Simulation summary

Formula  System  Method  Remark  Result
α-cristobalite SiO2(101) surface with 4.9 single silanol groups/nm²  reaction Ga-O-H* + Ti(OMe)4 → Ga-O-Ti(OMe)3* + MeOH (next cycle's ligand exchange; following O-H* + GaMe3 → O-GaMe2* + CH4 and then O-GaMe2* + H2O → O-GaMe(OH)* + CH4 and then O-GaMe(OH)* + H2O → O-Ga(OH)2* + CH4; the grafted Ga is bonded to one O and one OH of the surface), cell area 1.63 nm²  r2SCAN+rVV10  not checked against measurements; the reference surface relaxed to a lower form; the starting fragment isn't quite the equation's  E_rxn (non-interacting reactants to non-interacting products) -0.10 eV; ΔE_rxn (separated reactants → separated products, best site found) -0.58 eV; energy of the adsorbed products relative to the separated reactants, prior to desorption -1.38 eV; ΔE_des (gaseous product) 1.28 eV
the reaction Rh(hfac)* → Rh* + hfac* on Rh(100)  hfac: hexafluoroacetylacetonate  RPBE//rev-vdW-DF2  this method puts whole depositions too far uphill; a bond is so stretched that an adsorbate may be little more than its pieces  reaction energy at infinite separation of the adsorbed species -0.18 eV